Simulation summary

r2SCAN on HSE06 geometries run on monoclinic ZrO2 (space group P2_1/c), La_Zr–H_i center, charge +1, spin 1/2, about C1 symmetry, nucleus: Zr with 7 O at 2.03 to 2.32 Å, 3.95 Å from the atom with the most spin (remark: a lower, rearranged state exists; the isotropic part lacks core polarization; in a test radical the isotropic part was over 25% off the all-electron value) finished: axial ⁹¹Zr hyperfine coupling b (A∥ = a + 2b) = -4.16 MHz